DFT results

With HSE06, we obtain for WCoSb2 in P6_3/mmc, no. 194 a Hill-averaged shear modulus GH of 82.28 GPa, an E_VRH of 211.0 GPa, an elastic stiffness constant C11 of 229.3 GPa, an elastic stiffness constant C12 of 108.3 GPa, an elastic stiffness constant C13 of 130.7 GPa and an elastic stiffness constant C33 of 263.9 GPa. With PET-OMat-S (machine-learned potential), we obtain for Pt3Cu3Ga2 in Pmmm a Hill-averaged shear modulus GH of 59.44 GPa, an E_VRH of 159.8 GPa, a VRH Poisson's ratio of 0.344, a longitudinal sound velocity vl (polycrystalline) of 4.295 km/s, a speed of sound (shear waves, polycrystal) of 2.094 km/s and a Debye temperature from elastic constants of 290.5 K. Calculations on Pt7Co2 in Fmmm, no. 69 with EAM (force field) yield a Hill-averaged shear modulus GH of 76.20 GPa, an E_VRH of 209.5 GPa, a VRH Poisson's ratio of 0.375, a longitudinal sound velocity vl (polycrystalline) of 4.423 km/s, a speed of sound (shear waves, polycrystal) of 1.980 km/s and a Debye temperature from elastic constants of 275.4 K. With MACE-MPA-0 (machine-learned potential), we obtain for RuCr3Nb2Mn2 in Pmmm, no. 47 a Hill-averaged shear modulus GH of 81.23 GPa, an E_VRH of 215.2 GPa, a VRH Poisson's ratio of 0.325, a longitudinal sound velocity vl (polycrystalline) of 6.223 km/s, a speed of sound (shear waves, polycrystal) of 3.169 km/s and a Debye temperature from elastic constants of 436.7 K. With EAM (force field), we obtain for Ni3Pt2Fe3 in R3m, no. 160 a Hill-averaged shear modulus GH of 47.55 GPa, an E_VRH of 129.6 GPa, an elastic stiffness constant C11 of 251.3 GPa, an elastic stiffness constant C12 of 129.4 GPa, an elastic stiffness constant C13 of 96.89 GPa and an elastic stiffness constant C33 of 261.6 GPa. With PET-OMat-S (machine-learned potential), we obtain for Hf6RuRh in I4/mmm a Hill-averaged shear modulus GH of 58.56 GPa, an E_VRH of 152.9 GPa, an elastic stiffness constant C11 of 198.2 GPa, an elastic stiffness constant C12 of 101.0 GPa, an elastic stiffness constant C13 of 98.28 GPa and an elastic stiffness constant C33 of 187.9 GPa. With PBEsol, we obtain for RuInF6 in R-3m (remark: not the ground state) a Hill-averaged shear modulus GH of 5.38 GPa, an E_VRH of 14.27 GPa, an elastic stiffness constant C11 of 22.33 GPa, an elastic stiffness constant C12 of 14.65 GPa, an elastic stiffness constant C13 of 5.29 GPa and an elastic stiffness constant C33 of 28.74 GPa. Calculations on Ta3NbMo4 in P4/mmm with PET-OMat-S (machine-learned potential) yield a Hill-averaged shear modulus GH of 58.28 GPa, an E_VRH of 160.6 GPa, an elastic stiffness constant C11 of 292.2 GPa, an elastic stiffness constant C12 of 207.9 GPa, an elastic stiffness constant C13 of 157.6 GPa and an elastic stiffness constant C33 of 345.1 GPa. Calculations on InGd2O2 in I4/mmm, no. 139 with PET-OMat-S (machine-learned potential) yield a Hill-averaged shear modulus GH of 26.89 GPa, an E_VRH of 66.72 GPa, an elastic stiffness constant C11 of 106.3 GPa, an elastic stiffness constant C12 of 36.22 GPa, an elastic stiffness constant C13 of 21.80 GPa and an elastic stiffness constant C33 of 48.06 GPa. With PET-MAD-S 1.6 (machine-learned potential), we obtain for Zn7S5SeTe in R3m, no. 160 a Hill-averaged shear modulus GH of 31.57 GPa, an E_VRH of 81.94 GPa, an elastic stiffness constant C11 of 111.6 GPa, an elastic stiffness constant C12 of 49.26 GPa, an elastic stiffness constant C13 of 39.12 GPa and an elastic stiffness constant C33 of 130.4 GPa. With SG4, we obtain for PbHg2SiP4 in I-4, no. 82 a Hill-averaged shear modulus GH of 30.10 GPa, an E_VRH of 78.92 GPa, an elastic stiffness constant C11 of 96.79 GPa, an elastic stiffness constant C12 of 55.84 GPa, an elastic stiffness constant C13 of 57.19 GPa and an elastic stiffness constant C33 of 92.02 GPa. With SevenNet-0 (machine-learned potential), we obtain for SnCdCa in P6_3/mmc, no. 194 a Hill-averaged shear modulus GH of 11.22 GPa, an E_VRH of 30.31 GPa, an elastic stiffness constant C11 of 62.35 GPa, an elastic stiffness constant C12 of 40.87 GPa, an elastic stiffness constant C13 of 25.22 GPa and an elastic stiffness constant C33 of 30.95 GPa. Calculations on Sr2InBi5 in I4/mmm (on the lattice of Ca2InBi5) with PET-OMat-S (machine-learned potential) yield a Hill-averaged shear modulus GH of 14.77 GPa, an E_VRH of 40.27 GPa, an elastic stiffness constant C11 of 65.29 GPa, an elastic stiffness constant C12 of 42.02 GPa, an elastic stiffness constant C13 of 40.38 GPa and an elastic stiffness constant C33 of 66.92 GPa. With MACE-MPA-0 (machine-learned potential), we obtain for WTiZr2Si4 in Pm, no. 6 a Hill-averaged shear modulus GH of 90.27 GPa, an E_VRH of 226.7 GPa, a VRH Poisson's ratio of 0.256, a longitudinal sound velocity vl (polycrystalline) of 6.340 km/s, a speed of sound (shear waves, polycrystal) of 3.631 km/s and a Debye temperature from elastic constants of 477.0 K. With vdW-DF, we obtain for HfLi2Br6 in P-31m, no. 162 a Hill-averaged shear modulus GH of 7.40 GPa, an E_VRH of 18.77 GPa, an elastic stiffness constant C11 of 36.23 GPa, an elastic stiffness constant C12 of 10.13 GPa and an elastic stiffness constant C13 of 3.95 GPa. With PET-OMat-S (machine-learned potential), we obtain for Ga5IrNb in P4/mmm, no. 123 a Hill-averaged shear modulus GH of 39.82 GPa, an E_VRH of 107.4 GPa, an elastic stiffness constant C11 of 172.6 GPa, an elastic stiffness constant C12 of 82.72 GPa, an elastic stiffness constant C13 of 90.72 GPa and an elastic stiffness constant C33 of 193.9 GPa. Calculations on Rh5Pt in P-62m with PET-OMat-S (machine-learned potential) yield a Hill-averaged shear modulus GH of 78.55 GPa, an E_VRH of 213.5 GPa, an elastic stiffness constant C11 of 395.0 GPa, an elastic stiffness constant C12 of 180.3 GPa, an elastic stiffness constant C13 of 176.1 GPa and an elastic stiffness constant C33 of 413.6 GPa. With PBEsol, we obtain for SnAl2Se in I-42d, no. 122 a Hill-averaged shear modulus GH of 24.16 GPa, an E_VRH of 62.56 GPa, an elastic stiffness constant C11 of 70.48 GPa, an elastic stiffness constant C12 of 42.72 GPa and an elastic stiffness constant C13 of 39.04 GPa. With SevenNet-0 (machine-learned potential), we obtain for Ba5Sb2OSe in P4/mmm, no. 123 a Hill-averaged shear modulus GH of 14.22 GPa, an E_VRH of 36.62 GPa, an elastic stiffness constant C11 of 50.99 GPa, an elastic stiffness constant C12 of 21.15 GPa, an elastic stiffness constant C13 of 18.22 GPa and an elastic stiffness constant C33 of 42.56 GPa. With MACE-MPA-0 (machine-learned potential), we obtain for Cu2Ag2Ni3 in C2/m, no. 12 a Hill-averaged shear modulus GH of 38.36 GPa, an E_VRH of 104.1 GPa, a VRH Poisson's ratio of 0.356, a longitudinal sound velocity vl (polycrystalline) of 4.319 km/s, a speed of sound (shear waves, polycrystal) of 2.040 km/s and a Debye temperature from elastic constants of 288.1 K. Calculations on CdNaF3 in R3c, no. 161 with PET-MAD-S 1.6 (machine-learned potential) yield a Hill-averaged shear modulus GH of 20.77 GPa, an E_VRH of 55.48 GPa, an elastic stiffness constant C11 of 88.00 GPa, an elastic stiffness constant C12 of 49.91 GPa, an elastic stiffness constant C13 of 42.43 GPa and an elastic stiffness constant C33 of 67.51 GPa. Calculations on CeRhNiSnSb in P4/nmm with PET-OMat-S (machine-learned potential) yield a Hill-averaged shear modulus GH of 36.43 GPa, an E_VRH of 97.52 GPa, an elastic stiffness constant C11 of 142.5 GPa, an elastic stiffness constant C12 of 56.79 GPa, an elastic stiffness constant C13 of 94.07 GPa and an elastic stiffness constant C33 of 142.4 GPa. Calculations on Ba2OHI in P-1, no. 2 (ordered P-1 structure with 57% unlike-atom pairs) with MACE-MPA-0 (machine-learned potential) yield a Hill-averaged shear modulus GH of 10.91 GPa, an E_VRH of 27.71 GPa, a largest normal-mode wavenumber at the simulation cell's Brillouin-zone center of 831.3 cm-1, a configurational energy (C2/m ordering taken as zero) of 18.11 meV atom⁻¹, a VRH Poisson's ratio of 0.270 and a longitudinal sound velocity vl (polycrystalline) of 2.755 km/s. With SevenNet-l3i5 (machine-learned potential), we obtain for D03 GaFe3 a Hill-averaged shear modulus GH of 36.04 GPa, an E_VRH of 99.66 GPa, an elastic stiffness constant C11 of 151.8 GPa, an elastic stiffness constant C12 of 136.4 GPa, an elastic stiffness constant C44 of 86.73 GPa and a VRH Poisson's ratio of 0.383.